r2SCAN molecular dynamics gives the recoil ejection of SiCl from the surface of initially bare Si(100), with buckled dimers (p(2×2)), then modified (added HCl: 0.8 per nm²) (kick along the outward normal to the group SiCl as a whole, which has 3 Si-Si bonds to the surface and whose Si lies 1.94 Å below the highest atom, 1.18 nm² cell at 0 K, one trajectory after a recoil of 9.184 eV) a kinetic energy of SiCl along the surface normal at t = 9.86 fs of 8.24 eV, a kinetic energy of SiCl along the surface normal at t = 20.52 fs of 6.19 eV, a kinetic energy of SiCl along the surface normal at t = 34.27 fs of 3.89 eV, a kinetic energy of SiCl along the surface normal at t = 49.62 fs of 2.72 eV, a kinetic energy of SiCl along the surface normal at t = 69.42 fs of 1.72 eV and a kinetic energy of SiCl along the surface normal at t = 93.62 fs of 0.96 eV.